Calculated properties

HSEsol predicts that In2Au3Sb5 (R3m) has a computed band gap of 0.00 eV.

HSE06@PBE gives a sheet of PbSnS2 a computed band gap of 1.90 eV.

DFT-r2SCAN predicts that HfMoSe3Te (P3m1) has a computed band gap of 0.00 eV.

HSEsol gives Zn2ZrTiO6 (#12) (+1% isotropic strain within the (001) plane) a computed band gap of 3.80 eV.